Computed values

AlB6N7 (#5), neutral hydrogen interstitial, supercell size: 56 atoms by GGA-PBEsol => calculated largest energy gap near the Fermi level 2.895 eV, calculated E_LUMO − E_HOMO 0.241 eV
B4P2AsSb (Cm) by GGA-PBEsol => calculated largest energy gap near the Fermi level 0.623 eV, calculated E_LUMO − E_HOMO 0.623 eV
Ga3TeSeS, freestanding sheet by HISS+SOC => calculated largest energy gap near the Fermi level 2.537 eV, calculated E_LUMO − E_HOMO 2.537 eV
VGeO4 (#82) by B1WC => calculated largest energy gap near the Fermi level 2.229 eV, calculated E_LUMO − E_HOMO 2.225 eV, largest local spin magnetic moment μ_spin 0.934 μB